Q: What does DFT (r2SCAN) give for HfIn in P2/m?
A: The resistivity times mean free path along worst axis is 22.5 ×10⁻¹⁶ Ω m².

Q: What does DFT (r2SCAN) give for Pd8Ti in I4/mmm?
A: The wavelength (dip in reflectance) is 580 nm and the reflectance (dip in reflectance) is 64 %.

Q: What does r2SCAN+rVV10 give for Bi2Mg2Rh in I4_1/amd?
A: The absorption of a small sphere in water (400 to 700 nm) is 19 μm²/μm³ and the absorption of a small sphere in water (700 to 1350 nm) is 5.7 μm²/μm³.

Task: estimate the hybrid DFT (HSE06) result for Sr4CaFe5O15 in P4/m.
Answer: calculated gap of one spin 1.84 eV

Q: What does DFT (r2SCAN) give for Co3NSn in Fd-3m?
A: The interband ε2 (0.5 eV) is 16, the interband ε2 (0.75 eV) is 38, the interband ε2 (1 eV) is 49, the interband ε2 (1.25 eV) is 37, the interband ε2 (1.5 eV) is 29 and the interband ε2 (2 eV) is 21.

Task: estimate the DFT (r2SCAN) result for Cd2H8LiRb3 in P-3m1.
Answer: hole mass (in the ab plane) 2.5 m_e and hole mass (along c) 1.1 m_e

Q: What does DFT (r2SCAN) give for Co2Ta3Zr in Fmm2?
A: The states at the Fermi level is 0.87 per eV per atom.

Task: estimate the r2SCAN+U+rVV10 result for KBiCuBr6 in C2.
Answer: largest spin moment within a sphere 0.51 μB

Q: What does r2SCAN+rVV10 give for Ba4BiAsO in I4mm?
A: The field gradient Vzz (Bi) is -10.8 ×10²¹ V/m², the field gradient's asymmetry (Bi) is 0.00, the quadrupole coupling size (Bi) is 110 MHz, the highest NQR line (Bi) is 18.3 MHz, the field gradient Vzz (As) is -3.24 ×10²¹ V/m² and the field gradient's asymmetry (As) is 0.00.

Q: What does DFT (r2SCAN) give for AlF6NaPb in P-31c?
A: The nearest neighbours (Al–F) is 1.82 Å, the nearest neighbours (Na–F) is 2.25 Å and the nearest neighbours (Pb–F) is 2.48 Å.

Task: estimate the DFT (r2SCAN) result for FeIrRhW in I-4m2.
Answer: nearest neighbours (Fe–Rh) 2.68 Å, nearest neighbours (W–Ir) 2.68 Å and nearest neighbours (W–Rh) 2.68 Å

Task: estimate the r2SCAN+rVV10 result for CuFeRb2Se4 in Fddd.
Answer: plasma frequency 1.25 eV, rms Fermi velocity 2.76 ×10⁵ m/s, resistivity times mean free path 92.5 ×10⁻¹⁶ Ω m², lowest plasma frequency 1.18 eV, highest plasma frequency 1.30 eV and resistivity times mean free path along best axis 83.2 ×10⁻¹⁶ Ω m²

Q: What does DFT (r2SCAN) give for CaCu2Zr in P4/mmm?
A: The mean Bader charge (Ca) is 1.29 e, the mean Bader charge (Zr) is 1.34 e and the mean Bader charge (Cu) is -1.31 e.

Q: What does r2SCAN+rVV10 give for MnScSe3Tl in Cmcm?
A: The field gradient Vzz (Sc) is 1.90 ×10²¹ V/m², the field gradient's asymmetry (Sc) is 0.12, the quadrupole coupling size (Sc) is 10.1 MHz and the highest NQR line (Sc) is 2.16 MHz.

Q: What does r2SCAN+U+rVV10 give for As2F12Ni in P-1?
A: The mean Bader basin volume (Ni) is 8.8 Å³, the mean Bader basin volume (As) is 5.1 Å³ and the mean Bader basin volume (F) is 12.9 Å³.

Task: estimate the r2SCAN+rVV10 result for C9H13NO6S in P2_1.
Answer: energy above hull 149 meV/atom, cohesive energy 4.68 eV/atom and density 1.59 g/cm³